First-principles data

## monoclinic K2EuGeSe5 (space group P21/c)
LAK results
lattice constant a: 12.030 Å
lattice constant b: 10.086 Å
lattice constant c: 8.975 Å
cell angle β: 90.28 degrees

## calcite-type manganese carbonate
optB86b-vdW results
lattice constant a: 4.776 Å
lattice constant c: 15.460 Å
experiment: a = 4.777, c = 15.664 Å (calcite type (rhodochrosite), 299 K, X-ray diffraction)